DFT results

1. ScGaZnO4 [Imma]: PBEsol volume per atom 11.1 Å^3/atom